Compound	System	Method	Remark	s-channel spin population in the atom's projector augmented-wave sphere [electrons]	l = 1 projected spin population in the atom's PAW augmentation sphere [electrons]	d component of the site-projected spin magnetisation (PAW sphere) [electrons]
low-density non-crystalline InGaZnO4 (mass density 4.75 g/cm³)	In atom (neighbours O at 2.12, 2.16, 2.18 and 2.31 Å; nearest metal Ga at 3.01 Å; 2.99 Å from the defect) with the most spin in its sphere at an O vacancy holding one H (charge 0; as H on metal; the missing O was bonded to 3 In; nearest metals In at 2.3 Å, In at 2.3 Å, In at 3.0 Å, Zn at 3.2 Å and Ga at 3.2 Å)	LAK on r²SCAN geometries	a learned potential made the glass; this form is never the stable one in HSE06	0.183	0.083	-0.003